Calculations on CrMnN2 (P63/mmc, No. 194) with r2SCAN yield a fractional change in magnetic moment per fractional change in volume of 1.47 and a B of 204 GPa.
Calculations on Fe2Y5Te2 (Cmcm, No. 63) with r2SCAN+rVV10 yield a fractional change in magnetic moment per fractional change in volume of 0.59 and a B of 62.6 GPa.